Computed values

Q: What does PBEsol give for the (111) surface of copper covered by one quarter of a monolayer of carbon (remark: the added element's arrangement is assumed)?
A: The work function is 5.71 eV.

Task: estimate the LAK with a full core hole on r²SCAN geometries result for an O atom (neighbours Ga at 1.84 Å (which has 4 O), Zn at 1.95 Å (4 O), Ga at 1.96 Å (5 O)) in a-GaZnO (Ga:Zn = 2:1) (defect-free, melt-quenched sample 8, broadened by 1 eV, energy scale aligned to the experimental peak of ZnO) (remark: such values missed their lab check; a learned potential made the glass).
Answer: E_onset (O K-edge, σ = 0.25 Mb) 532.21 eV, center of mass of the O K-edge XAS spectrum between 528 and 548 eV 538.67 eV, position of the 1st of 2 absorption peaks at the O K edge 533.9 eV and E_peak (O K-edge XAS, 2nd of 2 peaks) 538.3 eV

Task: estimate the r2SCAN result for Ptᵢ diffusion in rutile germanium dioxide (path: the lowest for long-range travel along one line, charge +2) (remark: a rival form or path lies close; not checked against measurements).
Answer: E_m(ΔV/V_0 = -1.5%, hydrostatic strain) 1.619 eV, E_m(ΔV/V_0 = +1.5%, hydrostatic strain) 1.600 eV, E_m at +2% biaxial (001) in-plane strain 0.939 eV, migration energy at -1% strain under uniaxial stress along [100], most favorable orientation 1.688 eV and migration energy at +1% strain under uniaxial stress along [100], most favorable orientation 1.545 eV

Q: What does DD-PBE0 on HSE06 geometries give for a complex of C incorporated on the O sublattice and Nb incorporated on the Zr sublattice in monoclinic zirconia (charge -2, spin 1/2, on the O site with 4 Zr at a mean 2.21 Å, about C1 symmetry, nucleus: Zr with 7 O at 2.06 to 2.27 Å, 3.46 Å from the atom with the most spin) (remark: hardly checked against measurements for such a metal; the isotropic part lacks core polarization)?
A: The axial hyperfine parameter b of ⁹¹Zr (defined by A∥ = a + 2b) is 0.24 MHz.

Task: estimate the TASK on r²SCAN geometries result for Te-doped AlP (F-43m, 6.25% of P sites substituted, 1.5×10²¹ cm⁻³) (periodic neutral impurities, r2SCAN lattice of the undoped host, spin-orbit coupling neglected) (remark: the same calculation in HSE06 missed its lab check).
Answer: computed host band gap change from the same number of free electrons alone (jellium countercharge, no dopant atoms) -0.093 eV, optical effective mass for the same electron doping modelled by a uniform neutralising background instead of dopants 0.427 m0 and unscreened plasma frequency of the undoped host with the same number of electrons in a jellium background 2.22 eV

Task: estimate the G0W0@ωB97X-D3(BJ)//ωB97X-D3(BJ) result for gaseous Ir(hfac)(C2H4)2 (name: bis(ethylene)(hexafluoroacetylacetonato)iridium) (remark: not checked against measurements).
Answer: binding energy of occupied level 19, counted from the highest, with levels of like energy grouped 15.8 eV, binding energy of occupied level 20, counted from the highest, with levels of like energy grouped 16.1 eV, binding energy of occupied level 21, counted from the highest, with levels of like energy grouped 16.1 eV, binding energy of occupied level 22, counted from the highest, with levels of like energy grouped 16.6 eV, binding energy of occupied level 23, counted from the highest, with levels of like energy grouped 16.9 eV and binding energy of occupied level 24, counted from the highest, with levels of like energy grouped 16.9 eV

Q: What does PBEsol on rescaled r²SCAN geometries give for interstitial Ar in Ti (P63/mmc) (under 1 bar of Ar, if no compound forms) (remark: not checked against measurements)?
A: The log10 of the argon solubility (atoms per host atom) at 100 °C is -84.6, the log10 of the argon solubility (atoms per host atom) at 400 °C is -50.0 and the log10 of the argon solubility (atoms per host atom) at 800 °C is -33.9.

Task: estimate the DD-r²SCAN result for a complex of Ga incorporated on the Si sublattice and O incorporated on the C sublattice in 4H-silicon carbide (lowest-energy configuration for each charge state) (remark: not checked against measurements).
Answer: minimum principal component of the elastic dipole tensor, charge state +1, Fermi level at the valence band maximum (positive for expansion) 1.0 eV, second-largest principal value of the elastic dipole tensor P_ij at q = +1 with the Fermi level at the valence band edge (positive sign for expansion) 4.2 eV and largest principal elastic dipole component, q = +1, Fermi level referenced to and set at the VBM (positive sign for lattice dilation) 4.2 eV

Task: estimate the rev-vdW-DF2 result for the band of the scissor of CH2 bonded to C and O (mixed with the antisymmetric deformation of CH3 bonded to C; one mode per cell) at the reacting site after the step O-H* + SiMe3(OEt) → O-SiMe2(OEt)* + CH4 on a-SiO₂ with 4.1 surface OH sites per nm² (1.5 nm² per periodic cell) (remark: such values missed their lab check in r2SCAN+rVV10; one small patch, and a learned potential made the glass; the product may have lower forms).
Answer: band position (harmonic approximation) 1459 cm⁻¹

Q: What does DD-PBE0 on HSE06 geometries give for Tc incorporated on the Ti sublattice in rutile titanium dioxide (P4₂/mnm, tetragonal) (charge +1, spin 1, about C2 symmetry, nucleus: Ti with 6 O at 1.88 to 2.03 Å, 3.01 Å from the atom with the most spin, mean of 2 alike)?
A: The Voronoi spin population of the atom is 0.011 electrons.

Task: estimate the optB88-vdW//rev-vdW-DF2 result for AlI₂(ads) on (Al,Co)-terminated CoAl(110) with Cl preadsorbed at 6.6 nm⁻² (slab cell with a surface area of 0.91 nm²) (remark: the same calculation in rev-vdW-DF2 missed its lab check on clean surfaces; an adsorbed state may be short-lived; a bond is so stretched that an adsorbate may be little more than its pieces).
Answer: change in E_ads with respect to the pristine surface (positive = less strongly bound) 1.06 eV

Q: What does r²SCAN+rVV10 give for the Au(100) surface carrying 0.7 adsorbed sulfur atoms per nm², with no termination before adsorption (1.34 nm² slab cell)?
A: The mean atoms-in-molecules (AIM) charge by Bader partitioning for added S with Au coordination number 4 is -0.37 e and the mean S-Au bond length for added sulfur bonded to 4 Au is 2.506 Å.

Q: What does r²SCAN+rVV10 give for a short-circuited Pt(111)/Hf₀.₅Zr₀.₅O₂(111)/Pt(111) capacitor with the film in the ferroelectric Pca2_1 phase (6 cation planes thick, ordered alloy, fcc Pt strained to fit the film, abrupt single-domain model, polarization counted from cubic fluorite, with La in place of all the outermost cations and 1/2 O removed for each outermost cation at its top interface, at the top electrode) (remark: this method missed its lab check; an electrode reconstructed; includes any change in the interface's bonding)?
A: The n-type SBH difference between polarization states (away from minus toward the electrode) is 0.38 eV and the effective screening length of the electrodes is 0.058 Å.

Q: What does RPBE on r²SCAN geometries give for Ti-site Zr in amorphous Ti₃₅Al₁₅N₅₀ (site average) (remark: not checked against measurements; a learned potential made the glass; some hops don't start from their lowest state; sites were chosen for an easy hop of the host's atom)?
A: The barrier to jump into a neighbouring Ti vacancy is 0.51 eV.

Task: estimate the PBEsol result for Al diffusion along the coincidence interface of Cu(001) with TiN(001) (domain-matched at 13:9 surface unit cells, 33.7° twist, TiN carrying strains of 1.5% and 1.5%) (remark: the same calculation in r2SCAN missed its lab check; an idealized interface).
Answer: migration energy of the Al–vacancy pair on Cu sites along [110] 1.08 eV, migration energy of the Al–vacancy pair on Cu sites along [-110] 1.08 eV, aluminum interstitial or interstitialcy migration barrier in the [110] direction 1.18 eV and aluminum interstitial or interstitialcy migration barrier in the [-110] direction 1.18 eV

Task: estimate the rev-vdW-DF2 result for Mo(CH₂CHCHCH₂)₃ adsorbed on H-precovered Mo(110) with 11.4 H atoms per nm² (slab cell with a surface area of 1.75 nm²).
Answer: shortest Mo-Mo bond length at the adsorbate/surface interface 2.45 Å, nearest surface Mo distance from adsorbate C 2.21 Å, nearest surface Mo distance from adsorbate H 2.06 Å, longest carbon-carbon bond length in the adsorbate 1.50 Å and longest Mo-C bond length in the adsorbate 2.38 Å